With HSE06, we obtain for rhombohedral Na3LuCl6 (R3) a calculated widest DOS gap near the Fermi level E_F of 6.900 eV and a calculated E_LUMO − E_HOMO of 6.900 eV.
With r2SCAN, we obtain for Al_Ni in monoclinic La2NiPtO6 (C2/m) (1 in 4) (remark: not the ground state) a total spin magnetic moment of the cell of 5 Bohr magnetons and a highest spin moment of any atom of 1.539 Bohr magnetons.